## NbAg3 in P4/nmm, No. 129, ε_[001] = -1%, uniaxial
PET-OMat-S (machine-learned potential) results
strain-induced change in total energy: 0.411 meV atom⁻¹
stress along the uniaxial loading direction (positive for tension): -0.724 GPa

## LiIrNiGa in F-43m, No. 216
PET-OMat-S (machine-learned potential) results
longitudinal sound speed in the polycrystalline material: 4.733 km s⁻¹
isotropic aggregate V_S: 2.489 km s⁻¹
elastic-constant Debye temperature T_D: 357.4 K

## InGaAlP3 in P3m1, No. 156
SCAN results
orientationally averaged effective hole mass (harmonic average): 0.276 m_0

## Sr8RuPtO12 in R-3, No. 148
MS0 results
highest spin moment of any atom: 1.486 μ_B

## TiSnO4 in P2_12_12_1, No. 19, cell parameters taken from TiVO4
r2SCAN results
calculated direct band gap: 3.386 eV

## Cs2ZnSi in Cmcm, No. 63
HSEsol+SOC results
calculated direct band gap: 0.920 eV
orientationally averaged effective hole mass (harmonic average): 0.656 m_0

## B1 yttrium(III) nitride
PET-MAD-S 1.6 (machine-learned potential) results
bulk modulus B: 149 GPa

## Co5Pd2 in C2/m, No. 12
BEEF-vdW results
electronic density of states near the Fermi level (within about 0.2 eV): 0.945 states/eV per atom
spin polarisation of the electronic states near the Fermi level: -76.34 %
highest spin moment of any atom: 1.784 μ_B

## Ru4Rh3Co in Pm, No. 6
BEEF-vdW results
electronic density of states near the Fermi level (within about 0.2 eV): 1.119 states/eV per atom
spin polarisation of the electronic states near the Fermi level: 5.62 %
highest spin moment of any atom: 1.527 μ_B

## CrPtF6 in P-1, No. 2, alternating spin-up and spin-down (010) planes
HSE06 results
magnetization M: 0.0 μB/atom

## Sc3Sb2Te in P-3m1, No. 164
r2SCAN results
density: 5.486 g/cm³
average nearest-neighbor distance: 2.916 angstrom
a: 4.163 angstrom
c: 10.20 angstrom
average distance from the Sc site to its 6 nearest neighbors: 2.945 angstrom

## HfTiSi in P4/nmm, No. 129
PBEsol results
calculated bandgap energy: 0.0 eV

## Pb4SnSe3Te2 in I4mm, No. 107, +1% (001) biaxial strain
r2SCAN results
calculated bandgap energy: 0.6 eV

## Ru2AgCu3 in Amm2, No. 38
r2SCAN results
a: 4.459 angstrom
b-axis lattice constant: 2.505 angstrom
c: 14.38 angstrom
density: 10.35 g/cm³
average nearest-neighbor distance: 2.505 angstrom
shortest center-to-vertex distance in the Cu coordination polyhedron: 2.505 angstrom

## W4Cr9 in R-3m, No. 166
PBEsol results
elastic stiffness coefficient c33: 474.5 GPa
elastic stiffness coefficient c44: 95.81 GPa
VRH Poisson's ratio: 0.350
longitudinal sound speed in the polycrystalline material: 5.923 km s⁻¹
isotropic aggregate V_S: 2.847 km s⁻¹
elastic-constant Debye temperature T_D: 408.6 K

## Ca4SiGe3 in Cm, on the lattice of Sr4SiGe3
HSE06 results
electronic density of states near the Fermi level (within about 0.2 eV): 0.324 states/eV per atom